{"compound": "Sc(SO4)Br", "space_group": "C2/c", "method": "evGW0", "calculated band gap [eV]": 7.3}
{"compound": "TiCrB3", "space_group": "Cmcm", "method": "GGA-PBE", "ΔH_f [eV per atom]": -0.8}
{"compound": "TiCr2", "space_group": "I4/mmm", "method": "r²SCAN", "maximum magnetic moment on an individual atom [Bohr magnetons]": 2.30, "net magnetization [T]": 0.00, "absolute DOS spin polarization at E_F [%]": 0.0, "energy of the lowest non-ferromagnetic order relative to the ferromagnetic state [meV per magnetic atom]": -107}
{"compound": "Co2CrBr6", "space_group": "Pnnm", "method": "PBE+U", "volumetric mass density [g/cm^3]": 4.36}
{"compound": "Na3Ir4Pd2B6", "space_group": "C222", "method": "r²SCAN", "ΔH_f [eV per atom]": -0.3}
{"compound": "ScCoSi", "space_group": "P-62m", "system": "spin polarisation off", "method": "r²SCAN", "volume per atom [Å³/atom]": 14}
{"compound": "Hf2CoNi", "space_group": "Fm-3m", "method": "r²SCAN", "maximum magnetic moment on an individual atom [Bohr magnetons]": 1.39, "net magnetization [T]": 0.08, "absolute DOS spin polarization at E_F [%]": 6, "energy of the lowest non-ferromagnetic order relative to the ferromagnetic state [meV per magnetic atom]": 29}
{"compound": "zinc-blende AlP", "system": "spin polarisation off", "method": "r²SCAN", "volume per atom [Å³/atom]": 21}
{"compound": "Sr2Fe2OS2F2", "space_group": "I4/mmm", "method": "r²SCAN", "net spin moment [μ_B/atom]": 0.0}
{"compound": "Li2NiGe", "space_group": "P63/mmc", "method": "r²SCAN", "volume per atom [Å³/atom]": 15}
{"compound": "Ta2CoNi2", "space_group": "I4/mmm", "method": "r²SCAN", "compression modulus [GPa]": 226}
{"compound": "CaNb2O4", "space_group": "Pc", "method": "HSE", "calculated band gap [eV]": 2.2}
{"compound": "ilmenite-type LiNbO3", "space_group": "R-3", "method": "r²SCAN", "compression modulus [GPa]": 90, "measured": "LiNbO3 (R3c): bulk modulus = 115.4 GPa (single crystal, 298 K, constant E, Reuss value from measured single-crystal elastic constants)"}
{"compound": "Rb2LiAlF6", "space_group": "R-3m", "method": "evGW0", "calculated band gap [eV]": 12.8}
{"compound": "CsCaAlF6", "space_group": "F-43m", "method": "r²SCAN", "net spin moment [μ_B/atom]": 0.0}
{"compound": "HfMoO4(TeO3)", "space_group": "P-1", "method": "DD-r²SCANH with spin-orbit coupling", "calculated band gap [eV]": 6.2}
{"compound": "UTaN2", "space_group": "P6_3/mmc", "method": "r²SCAN", "volume per atom [Å³/atom]": 12}
{"compound": "NiCoAc2O6", "space_group": "R-3", "method": "r²SCAN+U", "volume per atom [Å³/atom]": 12}
{"compound": "L21 ScNi2Ga", "method": "r²SCAN", "net spin moment [μ_B/atom]": 0.0}
{"compound": "CsRb3Hg2F4", "space_group": "P4mm", "method": "r²SCAN", "volumetric mass density [g/cm^3]": 5.55, "decomposition energy ΔE_d (compound minus competing phases) [meV per atom]": 51, "atomization energy per atom [eV per atom]": 2.98}
{"compound": "FeRhO3", "space_group": "P6_3/mmc", "method": "HSE", "Heyd–Scuseria–Ernzerhof (HSE06) energy gap E_g [eV]": 2.31}
{"compound": "Cs3Co4Se4Cl2", "space_group": "I4/mmm", "system": "double counting: following, kelvin: 600", "method": "PBEsol+DMFT at 600 K", "relative DMFT spectral weight of the magnetic ions at the poorer gap edge (taken as 0 for no gap or a gap set by a wide band) [%]": 0.0}
{"compound": "ZrTi2N3I3", "space_group": "Pmmn", "method": "GGA-PBE", "volume per atom [Å³/atom]": 25}
{"compound": "Sr2Ca2Ni3C5", "space_group": "C2/m", "method": "r²SCAN", "ΔH_f [eV per atom]": -0.2}
{"compound": "LaHI2", "space_group": "P63/mmc", "method": "r²SCAN", "ε_∞ (r2SCAN)": 4.88}
{"compound": "Li2CuF4", "space_group": "C2/c", "method": "r²SCAN", "volume per atom [Å³/atom]": 10}
{"compound": "Na2BiRuO6", "space_group": "R-3", "method": "r²SCAN", "volumetric mass density [g/cm^3]": 5.67, "atomization energy per atom [eV per atom]": 4.10}
{"compound": "KAgNi2F6", "space_group": "Pmn2_1", "method": "r²SCAN+U", "maximum magnetic moment on an individual atom [Bohr magnetons]": 1.74, "net magnetization [T]": 0.00, "energy of the lowest non-ferromagnetic order relative to the ferromagnetic state [meV per magnetic atom]": -61}
{"compound": "SrCu2Sn2", "space_group": "I4/mmm", "method": "r²SCAN", "calculated band gap [eV]": 0.0}
{"compound": "ThCl4", "space_group": "I41/amd", "method": "r²SCAN", "ΔH_f [eV per atom]": -2.5, "measured": "formation enthalpy = -1186.6 kJ/mol (298.15 K)"}
{"compound": "Ca4MnSe5", "space_group": "R-3m", "method": "r²SCAN+rVV10", "volume per atom [Å³/atom]": 25}
{"compound": "CuAu3", "space_group": "Pmmn", "method": "r²SCAN", "shear modulus μ [GPa]": 22, "E [GPa]": 63}